crystal	symmetry	system	theory	remark	result
HfO2	-	recoiling O atom, 192-atom monoclinic baddeleyite cell at 0 K, a < b < c setting, β = 99°, one event with 24.8 eV transferred to an atom bound to 4 Hf, knocked approximately 3° away from [010] and 48° away from a bonded neighbour, with the O atom 2.7 Å ahead lying 0.4 Å off the initial line of flight	r²SCAN molecular dynamics	may be off, as a trajectory didn't conserve energy well	PKA displacement magnitude Δr(t = 313.19 fs) 0.08 Å; PKA displacement magnitude Δr(t = 470.68 fs) 0.16 Å; PKA displacement magnitude Δr(t = 703.18 fs) 0.19 Å
cubic ordered Si0.5Ge0.5	F-43m	recoiling Ge atom, E_recoil = 24.8 eV, single run, T = 0 K, N = 144 atoms, CN = 4 (Si), PKA direction [0.75 0.4 1], 54° off the PKA→Si bond vector, impact parameter b = 1.3 Å to Ge 3.7 Å ahead	r²SCAN molecular dynamics	-	PKA displacement magnitude Δr(t = 59.01 fs) 3.72 Å; PKA displacement magnitude Δr(t = 88.58 fs) 4.99 Å; PKA displacement magnitude Δr(t = 132.72 fs) 5.93 Å; PKA displacement magnitude Δr(t = 199.98 fs) 6.15 Å; PKA displacement magnitude Δr(t = 295.57 fs) 6.38 Å; PKA displacement magnitude Δr(t = 444.6 fs) 6.90 Å
hexagonal AlN	P63mc	recoiling N atom, wurtzite phase, primary knock-on atom with 4 Al nearest neighbors, 192-atom simulation cell, T = 0 K, initial velocity along [-1 0.57 0.43 0.55], 33° from the vector to a nearest neighbor, aimed 1.0 Å wide of the Al atom 1.6 Å ahead, one 20.6 eV recoil event	r²SCAN molecular dynamics	-	PKA displacement magnitude Δr(t = 2.71 fs) 0.45 Å; PKA displacement magnitude Δr(t = 3.42 fs) 0.56 Å; PKA displacement magnitude Δr(t = 5.84 fs) 0.88 Å; PKA displacement magnitude Δr(t = 7.79 fs) 1.08 Å; PKA displacement magnitude Δr(t = 12.09 fs) 1.44 Å; PKA displacement magnitude Δr(t = 17.88 fs) 1.83 Å
cubic Si	Fd-3m	recoiling Si atom, 4-fold coordinated by Si, 144 atoms in the cell, 0 K, knock-on direction ≈3° from [100] and 52° from an outward bond vector, Si atom 1.4 Å ahead and 1.9 Å off that line, one run with recoil energy 15.7 eV	r²SCAN molecular dynamics	-	PKA displacement magnitude Δr(t = 36.44 fs) 2.89 Å; PKA displacement magnitude Δr(t = 57.27 fs) 3.70 Å; PKA displacement magnitude Δr(t = 81.84 fs) 3.69 Å
cubic MgO	Fm-3m	recoiling O atom, PKA coordinated by 6 Mg, 184-atom supercell, 0 K, recoil direction [-0.38 0.53 1], 33° from the direction to a bonded neighbor, impact parameter 1.1 Å with the Mg atom 1.8 Å ahead, single trajectory, PKA energy 35.7 eV	r²SCAN molecular dynamics	-	PKA displacement magnitude Δr(t = 2.71 fs) 0.56 Å; PKA displacement magnitude Δr(t = 3.8 fs) 0.77 Å; PKA displacement magnitude Δr(t = 5.49 fs) 1.08 Å; PKA displacement magnitude Δr(t = 8.62 fs) 1.56 Å; PKA displacement magnitude Δr(t = 12.32 fs) 2.05 Å; PKA displacement magnitude Δr(t = 19.3 fs) 2.66 Å
cubic GaAs	F-43m	recoiling As atom, PKA coordinated by 4 Ga, 144-atom supercell, 0 K, recoil direction [0.32 -0.48 1], 26° from the direction to a bonded neighbor, impact parameter 1.1 Å with the Ga atom 2.2 Å ahead, single trajectory, PKA energy 17.2 eV	r²SCAN molecular dynamics	-	PKA displacement magnitude Δr(t = 59.69 fs) 2.18 Å; PKA displacement magnitude Δr(t = 90.6 fs) 2.72 Å; PKA displacement magnitude Δr(t = 137.38 fs) 2.73 Å; PKA displacement magnitude Δr(t = 204.88 fs) 2.47 Å; PKA displacement magnitude Δr(t = 302.38 fs) 2.28 Å; PKA displacement magnitude Δr(t = 452.38 fs) 2.18 Å
Si3N4	-	recoiling N atom, β-Si3N4 structure, PKA off the threefold axes with 3 Si neighbors, 182-atom supercell, 0 K, recoil direction [-0.17 0.03 0.14 1], 56° from the direction to a bonded neighbor, impact parameter 1.4 Å with the Si atom 1.0 Å ahead, single trajectory, PKA energy 20.6 eV	r²SCAN molecular dynamics	-	PKA displacement magnitude Δr(t = 2.67 fs) 0.44 Å; PKA displacement magnitude Δr(t = 4.02 fs) 0.65 Å; PKA displacement magnitude Δr(t = 5.41 fs) 0.86 Å; PKA displacement magnitude Δr(t = 7.64 fs) 1.16 Å; PKA displacement magnitude Δr(t = 11.77 fs) 1.66 Å; PKA displacement magnitude Δr(t = 17.56 fs) 2.26 Å